Simulation summary

- (100) silicon with a 2×1 dimer reconstruction and every dimer atom singly F-terminated, etch step (*Si)SnF3 → *SiF + SnF2(g) (SnF2 leaving; once the site has reacted with 2 F2; Sn in place of the reacting Si atom), supercell cross-section 1.18 nm²: rev-vdW-DF2//r²SCAN+rVV10 (remark: r2SCAN+rVV10 missed its lab check on desorption; may include the relief of strain in an etched pit) reaction energy (products separated) -0.13 eV, desorption energy of the gas-phase product 0.89 eV
- Ni-substituting Mo at the [001] symmetric tilt Σ5 (310) grain boundary in CsCl-type NiAl, solute at the Ni site with the most free volume, 1 atom per 0.78 nm²: DFT (r2SCAN) (remark: not checked against measurements) energy change on moving the solute from a substitutional site in bulk NiAl to the segregation site -1.14 eV
- hafnon (HfSiO4), Ti_{Hf}-Si_{Hf} complex, lowest-energy configuration for each charge state: DD-r²SCAN (remark: not checked against measurements) relaxation volume of the defect with charge 0 -15.1 Å^3, slope of the defect formation energy versus biaxial strain in the (001) plane (tensile positive) for charge state 0 507 meV/%, lowest slope of formation energy vs. tensile strain among defect orientations, uniaxial stress along [100], charge 0 207 meV/%, strain sensitivity of the defect formation energy under [100] uniaxial tensile stress, signed maximum over orientations (q = 0) 274 meV/%
- 4H-SiC (space group P6_3mc), C_{i}-C_{Si} complex, 4H polytype, charge -1, spin 1/2, on the quasi-cubic site of Si, about Cs symmetry, nucleus: C with 1 C at 1.51 Å and 3 Si at 1.83 to 1.94 Å, 1.51 Å from the atom with the most spin: hybrid DFT (HSE06) ¹³C isotropic hyperfine parameter a_iso -22.6 MHz, dipolar part of the ¹³C hyperfine interaction, (A∥ − A_iso)/2 2.69 MHz, spin-up minus spin-down electron count in the atom's Voronoi cell 0.025 electrons, atomic s spin population ρ_s (PAW sphere) -0.003 electrons, l = 1 component of the spin population in the atom's PAW sphere -0.005 electrons
- IrF6* → IrF5* + F* on Ir(211) precovered with 6.4 CH3/nm², cell cross-section 1.09 nm^2: rev-vdW-DF2 (remark: this method missed its lab check on clean surfaces' barriers; it binds differently on the clean surface) ΔE_a,app (covered − clean), with gas-phase reference states 0.79 eV
- alpha-quartz SiO2 (space group P3_221), Zr_{Si}-S_{O} complex, overall spin moment 0 μB when the defect charge is +2, 1 μB when it is +1, metastable arrangement when it is +1: DD-r²SCAN (remark: it has rearranged away from the named sites; a lower electronic state was found; the carrier changes its orbital on the way; one vibration describes it poorly; such barriers missed their lab check, and real ones can be far lower) nonradiative electron capture barrier in the Marcus approximation, charge state +2 before capture 1.05 eV, classical activation energy for hole capture at charge +1, from the CC diagram 0.05 eV, nonradiative hole capture barrier in the Marcus approximation, charge state +1 before capture 0.03 eV
- β-Si3N4(0001) with 6.0 NH2 and 6.0 NH per nm², band of the antisymmetric N-H stretch of weakly hydrogen-bonded NH2 bonded to Si (2 modes per cell) at the reacting site after the step N-MoF5* + NH3 → N-MoF4(NH2)* + HF (earlier: MoF6 binds at N-H and loses F as HF; one surface proton had also moved), 1.5 nm² cell: r²SCAN+rVV10 (remark: such values missed their lab check in r2SCAN+rVV10; the product may have lower forms) mean harmonic wavenumber weighted by IR intensity 3602 cm⁻¹, harmonic wavenumber ν̃ of the deuterated analogue (D instead of H) 2654 cm⁻¹
- Si0.5Ge0.5(100) with Si–OH and Ge–H on every dimer, alternating sides along the dimer row, Hf atom (bonded to 4 N, and to O of the surface) of intact adsorbed Hf(NMe2)4, adsorbate coverage of 0.82 per nm²: HSE06 ΔSCF on r²SCAN+rVV10 geometries (remark: its lab check passed, but had no case like this; one random arrangement of the alloy; its calibration, in a metal, may not carry over; at best metastable, as a reacted form is lower; less sure, as electrons probably drifted into a level that the hole pulls down; less sure for a transition metal in a compound) Hf 4f7/2 binding energy (referenced to the vacuum level of the adsorbate-free surface, calibrated to one measured line) 20.09 eV
- amorphous In-Zn-O with In:Zn = 1:3, O atom (bonded to 3 In; 3.70 Å from the defect) at interstitial H (charge -1; as a hydroxyl; nearest metals In at 2.4 Å, In at 2.5 Å, Zn at 2.6 Å, Zn at 2.8 Å and In at 3.0 Å): HSE06 on r²SCAN geometries (remark: such values missed their lab check; a learned potential made the glass; it may ionize in a larger cell; metals trap two of the electrons, and in HSE06 such forms are almost never as stable as charge +1) NQCC C_Q for ¹⁷O 4.09 MHz
- InSb (F-43m) with Sn on 3.12% of the In sites (4.5×10²⁰ cm⁻³), periodic array of neutral dopants, at the undoped r2SCAN+rVV10 lattice, no spin-orbit coupling: DFT (r2SCAN) (remark: the same calculation in HSE06 missed its lab check; the sampled k-points may miss some valleys) blue shift of the absorption edge of the undoped host at the same electron concentration in jellium 1.009 eV, electron optical effective mass (undoped host, same electron concentration, jellium background) 0.180 mₑ, bare free-carrier plasmon energy of the impurity-free host with the same number of added electrons in jellium 1.86 eV
- aqueous complexation reaction Ga(NO3)2(H2O)4⁺ + NO3⁻ = Ga(NO3)3(H2O)3⁰ + H2O, ligand, in any protonation state: nitrate: PBE0-D3(BJ)/SMD//B3LYP-D4 with 12 explicit outer waters (remark: the same calculation in ωB97M-V/SMD missed its lab check; the method's mean absolute error on like measurements is 3.3 log units) log K for binding at 25 °C -5.8
- solute Hf(OH)F2-OHf(OH)3 in liquid H2O, reactant state, dash marks the bond to be attacked: ωB97M-V/SMD//B3LYP-D4 Wiberg index of the scissile Hf–O bond to the leaving group 0.97, intrinsic atomic orbital (IAO) charge on the Hf center 1.98 e, IAO-derived partial atomic charge on the O being displaced -0.85 e, highest occupied orbital eigenvalue ε_H -11.119 eV, LUMO level (possibly a diffuse orbital) 0.502 eV